Calculated properties

rhombohedral Ba5La3As6 (space group R3, rhombohedral)
functional: DFT (r2SCAN)
crystal density: 5.70 g/cc
ΔE vs. competing phases: 58 meV atom⁻¹
cohesive energy: 4.25 eV atom⁻¹
DOS at EF: 0.54 per eV per atom

tetragonal U2OsSi (space group I4/mmm, tetragonal)
functional: DFT (r2SCAN)
E_form: -0.2 eV atom⁻¹